According to r2SCAN+rVV10, La/Al co-doped SrTiO₃ perovskite (1 La replacing Sr and 1 Al replacing Ti per 4 f.u.) (most stable candidate in the search, +2% biaxially strained (111) layer with P1 symmetry) (remark: not checked against measurements; for one orientation of the dopants) has a strain energy relative to the stress-free cell of 54.2 meV per formula unit and a mean in-plane stress (positive if tensile) of 7.3 GPa.

According to GGA-PBEsol, the perovskite phase of GdScO₃ (biaxially strained (001) film, ε = +1%, space group P21/m) (remark: not checked against measurements) has a strain energy relative to the stress-free cell of 9.8 meV per formula unit and a mean in-plane stress (positive if tensile) of 2.6 GPa.

At the r2SCAN+rVV10 level, a perovskite cell of 4 SrTiO₃ units with 3 of its strontium atoms replaced by barium (lowest arrangement found, (001) film clamped to the lattice of LaNiO3, space group P4mm) (remark: not checked against measurements; for one orientation of the dopants) shows a strain energy relative to the stress-free cell of 177.3 meV per formula unit, a mean in-plane stress (positive if tensile) of -10.8 GPa and an imposed biaxial strain (positive if tensile) of -4.33 %.

At the LDA level, rutile TiO₂ with 2 Al_Ti and 1 V_O per 8-f.u. cell (lowest arrangement found, (110) film strained 50% of the way to the lattice of SnO2, space group Cm) (remark: not checked against measurements) shows a strain energy relative to the stress-free cell of 103.4 meV per formula unit, a mean in-plane stress (positive if tensile) of 13.4 GPa, a strain imposed on the film's plane through the basal lattice constant (positive if tensile) of 2.45 % and a strain imposed on the film's plane through lattice constant c (positive if tensile) of 4.52 %.

According to r2SCAN+rVV10, rutile TiO₂ with 2 Al_Ti and 1 V_O per 8-f.u. cell ((100) epilayer commensurately strained on RuO₂, most stable atomic arrangement identified, sp. gr. P1) (remark: not checked against measurements; functionals give different space groups) has a strain energy relative to the stress-free cell of 72.2 meV per formula unit, a mean in-plane stress (positive if tensile) of 7.0 GPa, a strain imposed on the film's plane through the basal lattice constant (positive if tensile) of -1.49 % and a strain imposed on the film's plane through lattice constant c (positive if tensile) of 5.16 %.

According to r2SCAN+rVV10, rutile TiO2 ((110) film at 0% biaxial strain, space group P42/mnm) (remark: not checked against measurements) has a strain energy relative to the stress-free cell of 0.0 meV per formula unit and a mean in-plane stress (positive if tensile) of 0.0 GPa.

According to r2SCAN+rVV10, the perovskite phase of SrSnO₃ (Pnma phase, (001) film biaxially strained by 0%) (remark: not checked against measurements) has a strain energy relative to the stress-free cell of 0.0 meV per formula unit and a mean in-plane stress (positive if tensile) of 0.1 GPa.

According to GGA-PBEsol, rutile TiO₂ with 2 Al_Ti and 1 V_O per 16-f.u. cell (lowest arrangement found, (110) film at -1% biaxial strain, space group Fmm2) (remark: not checked against measurements; the rutile cell can't hold a distortion that may lower it; for one orientation of the dopants) has a strain energy relative to the stress-free cell of 9.4 meV per formula unit and a mean in-plane stress (positive if tensile) of -5.0 GPa.

At the r2SCAN+rVV10 level, B1 MgO (biaxially strained (001) film, ε = +1%, space group I4/mmm) (remark: not checked against measurements) shows a strain energy relative to the stress-free cell of 4.0 meV per formula unit and a mean in-plane stress (positive if tensile) of 3.5 GPa.

At the r2SCAN+rVV10 level, Sr₅Ti₄O₁₃ in the Ruddlesden-Popper structure ((001) film clamped to the lattice of SrVO3, space group Ccce) (remark: not checked against measurements) shows a strain energy relative to the stress-free cell of 207.1 meV per formula unit, a mean in-plane stress (positive if tensile) of -6.5 GPa and an imposed biaxial strain (positive if tensile) of -1.91 %.

At the r2SCAN+rVV10 level, rutile-structured TiO₂ with Ti-site Hf substitution (1 in 8 f.u.) (strained (110) film, lattice-matched in plane to SnO₂, space group No. 8, Cm) (remark: not checked against measurements; functionals give different space groups; for one orientation of the dopants) shows a strain energy relative to the stress-free cell of 197.4 meV per formula unit, a mean in-plane stress (positive if tensile) of 14.4 GPa, a strain imposed on the film's plane through the basal lattice constant (positive if tensile) of 2.74 % and a strain imposed on the film's plane through lattice constant c (positive if tensile) of 7.18 %.

According to GGA-PBEsol, perovskite SrTiO3 ((111) film clamped to the lattice of LaNiO3, space group C2/m) (remark: not checked against measurements) has a strain energy relative to the stress-free cell of 78.5 meV per formula unit, a mean in-plane stress (positive if tensile) of -9.2 GPa and an imposed biaxial strain (positive if tensile) of -2.50 %.

According to GGA-PBEsol, anatase TiO2 with 1 Zr for Ti in 8 formula units ((101) film at 0% biaxial strain, space group P-42m) (remark: not checked against measurements) has a strain energy relative to the stress-free cell of 0.0 meV per formula unit and a mean in-plane stress (positive if tensile) of 0.0 GPa.

According to LDA, a perovskite cell of 4 SrTiO₃ units with 1 of its titanium atoms replaced by hafnium (P1 phase, (001) film, biaxial strain of 0%) (remark: not checked against measurements; for one orientation of the dopants; its symmetry isn't settled) has a strain energy relative to the stress-free cell of 2.9 meV per formula unit and a mean in-plane stress (positive if tensile) of 1.2 GPa.

At the r2SCAN+rVV10 level, the perovskite phase of LaAlO₃ (biaxially strained (111) film, ε = -2%, space group C2/m) (remark: not checked against measurements; its symmetry isn't settled) shows a strain energy relative to the stress-free cell of 66.1 meV per formula unit and a mean in-plane stress (positive if tensile) of -10.4 GPa.

At the GGA-PBEsol level, a perovskite cell of 4 SrTiO₃ units with 1 of its strontium atoms replaced by barium ((110) film clamped to the lattice of SrRuO3, space group Pm) (remark: not checked against measurements; functionals give different space groups; for one orientation of the dopants) shows a strain energy relative to the stress-free cell of 1.7 meV per formula unit, a mean in-plane stress (positive if tensile) of -1.3 GPa and an imposed biaxial strain (positive if tensile) of -0.45 %.